Simulation summary

cadmium(II) oxide (CdO) (Fm-3m, cubic) by LDA → electronic density of states near the Fermi level (within about 0.2 eV) 0.190 states/eV per atom, mean Fermi speed 2.497 10⁵ m/s
hcp Ag (P63/mmc) by r2SCAN → electronic density of states near the Fermi level (within about 0.2 eV) 0.271 states/eV per atom, mean Fermi speed 13.59 10⁵ m/s
Ge2SbGaTe5 (P3m1) by r2SCAN → electronic density of states near the Fermi level (within about 0.2 eV) 0.248 states/eV per atom
Al1 Bi2 In1 (Amm2, orthorhombic) by RPBE → electronic density of states near the Fermi level (within about 0.2 eV) 0.397 states/eV per atom, mean Fermi speed 8.915 10⁵ m/s, G_Hill 19.73 GPa, aggregate Young's modulus Y (VRH) 50.11 GPa, Poisson's ratio (Hill) 0.270, longitudinal wave velocity of the polycrystalline aggregate 2.840 km s⁻¹
Ge4 Ni2 Pd1 Ru1 (Pm, monoclinic), +1.5% biaxial strain in the (001) plane by PBEsol → electronic density of states near the Fermi level (within about 0.2 eV) 0.374 states/eV per atom, E(ε) − E(0) 4.426 meV/atom, direction-averaged in-plane stress σip (positive for tension) 3.367 GPa
C1 Cr3 N3 Ta1 (P3m1, trigonal) by LDA → electronic density of states near the Fermi level (within about 0.2 eV) 0.417 states/eV per atom
TiSe2, sheet by AM05 → electronic density of states near the Fermi level (within about 0.2 eV) 0.274 states/eV per atom
O3 Ti1 Y1 (Pm-3m, cubic), on the lattice of YAlO3 by PBEsol → electronic density of states near the Fermi level (within about 0.2 eV) 0.301 states/eV per atom